Calculated properties

According to OFR2, the (110) surface of MnP-type PdSi (Pnma) (8.7 Å film) (remark: doubtful: it includes the strain energy of another functional's geometry) has a surface energy of 1.5 J/m2.
At the HSE06 hybrid DFT level, the (100) surface of tetragonal NiAu2In (No. 139) (4.0 Å film) (remark: doubtful: it includes the strain energy of another functional's geometry) shows a surface energy of 0.9 J/m2.
At the PET-OMat-S (machine-learned potential) level, the (010) surface of monoclinic Sr2N2Cl (No. 15) (8.1 Å film) shows a surface energy of 0.5 J/m2.
According to HISS+SOC, the (100) surface of monoclinic Pb4SnSe5 (No. 12) (12.4 Å film) (remark: doubtful: it includes the strain energy of another functional's geometry) has a surface energy of 0.3 J/m2.
According to r2SCAN meta-GGA, the (11-20) surface of hexagonal Nb4SnC2P (No. 187) (8.1 Å film) has a surface energy of 2.3 J/m2.
According to r2SCAN+rVV10, the (100) surface of tetragonal BaSrW2O8 (No. 119) (11.8 Å film) (remark: doubtful: it includes the strain energy of another functional's geometry) has a surface energy of 0.4 J/m2.
At the r2SCAN+SOC level, the (100) surface of tetragonal LaRhPdP2 (No. 129) (8.4 Å film) shows a surface energy of 1.2 J/m2.
According to r2SCAN meta-GGA, the (010) surface of monoclinic Ba2AlSiP (No. 11) (17.3 Å film) has a surface energy of 0.8 J/m2.
At the optB86b-vdW level, the (001) surface of tetragonal ZrNiSi (No. 139) (19.4 Å film) (remark: doubtful: it includes the strain energy of another functional's geometry) shows a surface energy of 2.1 J/m2.
At the DFT (PBEsol) level, the (110) surface of monoclinic BaRuCoO5 (No. 15) (10.4 Å film) (remark: doubtful) shows a surface energy of 0.7 J/m2.
According to vdW-DF, the (11-20) surface of Ni2SnSb (P-6m2) (9.8 Å film) (remark: doubtful: it includes the strain energy of another functional's geometry) has a surface energy of 1.0 J/m2.
According to HSE06 hybrid DFT, the (010) surface of monoclinic Au5Sn2Sb2 (No. 12) (8.9 Å film) (remark: doubtful: it includes the strain energy of another functional's geometry) has a surface energy of 0.4 J/m2.